First-principles data

Q: What does PET-MAD-S 1.6 (machine-learned potential) give for Sn₄AlC₂Se (space group P6̄m2, No. 187)?
A: The formation enthalpy is 0.71 eV per atom.

Task: estimate the DFT (LDA) result for monoclinic BaBiO₃ (space group C2/m, No. 12) (remark: doubtful: it includes the strain energy of another functional's geometry).
Answer: formation enthalpy -2.14 eV per atom

Task: estimate the MACE-MPA-0 (machine-learned potential) result for antiperovskite La₃InO.
Answer: formation enthalpy -1.50 eV per atom

Q: What does MS2 give for CuHgAlSe3 (space group Cm)?
A: The formation enthalpy is -0.47 eV per atom.

Task: estimate the DFT-PBEsol result for Ga₂B₃NSb₄ (space group R3m, No. 160).
Answer: formation enthalpy 0.52 eV per atom

Q: What does DFT (LDA) give for HfTi₂Te₆ (space group P3̄1m, No. 162) (P-31m order with 33% unlike pairs) (remark: doubtful: it includes the strain energy of another functional's geometry)?
A: The formation enthalpy is -0.73 eV per atom.

Task: estimate the DFT-PBEsol result for ordered PbSe₀.₅Te₀.₅ (space group P4/mmm, No. 123).
Answer: formation enthalpy -0.42 eV per atom

Task: estimate the PET-OMat-S (machine-learned potential) result for Hg₃S₂Se (space group P4̄m2, No. 115) (P-4m2 order with 44% unlike pairs).
Answer: formation enthalpy -0.14 eV per atom

Task: estimate the RPA@r²SCAN result for Ti₂Zn₃Rh₃ (space group R3̄m, No. 166).
Answer: formation enthalpy -0.42 eV per atom

Task: estimate the DFT (LDA) result for LiTiRhSn (space group F4̄3m, No. 216).
Answer: formation enthalpy -0.73 eV per atom

Task: estimate the PET-OMat-S (machine-learned potential) result for Cs₂BaPb₂Te₄ (space group C2/m, No. 12).
Answer: formation enthalpy -0.94 eV per atom

Q: What does AM05 give for TiNb₂Cd (space group P4₂/mmc, No. 131) (remark: doubtful: it includes the strain energy of another functional's geometry)?
A: The formation enthalpy is 0.11 eV per atom.

Q: What does DFT-r2SCAN give for NiHgF₆ (space group R3̄, No. 148)?
A: The formation enthalpy is -1.67 eV per atom.

Task: estimate the DFT-HSE06 result for WOF₄ (space group C2/c, No. 15) (remark: doubtful: it includes the strain energy of another functional's geometry).
Answer: formation enthalpy -2.60 eV per atom
Experimentally, WOF4 (monoclinic, C2/m) has a formation enthalpy of -1394.5 kJ/mol (298 K).

Q: What does DFT-HSE06 give for In₆O (space group R3̄m, No. 166)?
A: The formation enthalpy is -0.16 eV per atom.

Task: estimate the GAM result for Ga2B4N3P3 (space group P3m1).
Answer: formation enthalpy 0.05 eV per atom

Task: estimate the BLYP result for VRe (space group Imma) (remark: doubtful: it includes the strain energy of another functional's geometry).
Answer: formation enthalpy -0.29 eV per atom

Q: What does DFT-PBEsol give for Ce₂NOCl (space group P3m1, No. 156)?
A: The formation enthalpy is -2.39 eV per atom.

Task: estimate the DFT-r2SCAN result for Al₄CN₂O (space group I4̄2m, No. 121).
Answer: formation enthalpy -1.56 eV per atom

Q: What does DFT-PBEsol give for Y₃ScGeBiTe₂ (space group Pm, No. 6)?
A: The formation enthalpy is -1.17 eV per atom.

Q: What does DFT-r2SCAN give for Mg₂AgAu₃Cu₁₀ (space group Cm, No. 8)?
A: The formation enthalpy is 0.00 eV per atom.

Task: estimate the MACE-MPA-0 (machine-learned potential) result for BaCaTi2O6 (space group Cm).
Answer: formation enthalpy -3.24 eV per atom

Task: estimate the DFT-PBEsol result for SrSn₅Te₆ (space group C2/m, No. 12).
Answer: formation enthalpy -0.50 eV per atom

Q: What does rev-vdW-DF2 give for AuS (space group C2/m, No. 12)?
A: The formation enthalpy is -0.12 eV per atom.